DFT results

4H-SiC, complex formed by a silicon vacancy and a nitrogen dopant on a carbon site, 4H polytype, charge 0, spin 3/2, on the hexagonal site of C and the quasi-cubic site of Si, about Cs symmetry, nucleus: C with 4 Si at 1.88 to 1.91 Å, 2.92 Å from the atom with the most spin, mean of 2 alike | HSE06 (remark: a state with opposed spins is lower; not HSE06's ground state) | smallest-magnitude principal value of the ¹³C hyperfine tensor 5.37 MHz | middle principal component of the carbon-13 HFC tensor (ordered by magnitude) 5.53 MHz | principal ¹³C hyperfine coupling constant of largest magnitude 10.2 MHz | core-polarization correction to the ¹³C Fermi-contact hyperfine coupling -1.52 MHz